Calculated properties

HSE06 run on TaIrNiZn (space group I4̄m2, no. 119) finished: density of electronic states g(E) within roughly 0.2 eV on either side of the Fermi level = 0.055 states/eV per atom